(110)-oriented ordered Ta0.2Nb0.8Mo surface (space group P4/mmm), 9.0 Å thin film by BEEF-vdW => work function 4.6 eV
(100)-oriented NiS2 surface (space group Pnnm), 13.6 Å thin film by r2SCAN meta-GGA => work function 5.2 eV
(010)-oriented In5TaTi6 surface (space group Cmmm), 6.6 Å thin film by DFT (PBEsol) => work function 4.4 eV
YAl, (001) film, about 11 Å thick by r2SCAN meta-GGA => work function 3.4 eV
InPt4, (100) slab, slab thickness ca. 9 Å, Miller indices {310} in the underlying cubic lattice, Ni substitution at the outermost Pt positions by PBEsol+SOC => work function 4.8 eV
(101)-oriented NiNb4P surface (space group P4/mcc), 7.7 Å thin film by HISS => work function 4.1 eV
(100)-oriented Y3CBi surface (space group P4/mbm), 10.3 Å thin film by r2SCAN meta-GGA => work function 2.8 eV
(110)-oriented La4Mg3Ge surface (space group P4/mmm), 8.3 Å thin film by r2SCAN meta-GGA => work function 3.2 eV
(110)-oriented AlNb2Ta surface (space group P4/mmm), 7.2 Å thin film by optPBE-vdW => work function 4.9 eV
(100)-oriented Zn5Pd2Ir surface (space group I4/mmm), 3.9 Å thin film by r2SCAN+D3(BJ) => work function 4.3 eV
NiSe2 (space group P-3m1), two-dimensional crystal, 5 monolayers by r2SCAN meta-GGA => work function 5.2 eV
(001)-oriented Cu5Au6 surface (space group Immm), 5.9 Å thin film by HSE06 hybrid DFT (remark: doubtful) => work function 4.8 eV
Ti2AlC (space group R3m), (11-20) surface, 6.1 Å film by r2SCAN+D3(BJ)-ATM => work function 3.1 eV
(101)-oriented Zn2Ni3W surface (space group P4/mmm), 10.3 Å thin film by r2SCAN+SOC => work function 4.4 eV
(10-10)-oriented Sn2In3PtY3 surface (space group P-62m), 13.0 Å thin film by r2SCAN meta-GGA => work function 3.5 eV
(001)-oriented In2Te surface (space group C2/m), 18.5 Å thin film by optPBE-vdW => work function 4.4 eV